First-principles data

tetragonal WAs in No. 109 by PBE => elastic constant C13 153.5 GPa, elastic constant C33 246.8 GPa, elastic constant C44 74.98 GPa
tetragonal CsMgBi in No. 129 by PBEsol => elastic constant C13 10.03 GPa, elastic constant C33 23.14 GPa, elastic constant C44 7.09 GPa, Poisson's ratio (Hill average) 0.236, longitudinal speed of sound in a polycrystal 2.430 km/s, transverse speed of sound in a polycrystal 1.429 km/s
tetragonal Ba₂VNbO₆ in No. 123 by PBEsol => elastic constant C13 86.99 GPa, elastic constant C33 295.8 GPa, elastic constant C44 108.5 GPa
hexagonal BaSb₂ in No. 191 by PBE+D3 => elastic constant C13 12.20 GPa, elastic constant C33 40.37 GPa, elastic constant C44 10.13 GPa, Poisson's ratio (Hill average) 0.361, longitudinal speed of sound in a polycrystal 2.821 km/s, transverse speed of sound in a polycrystal 1.316 km/s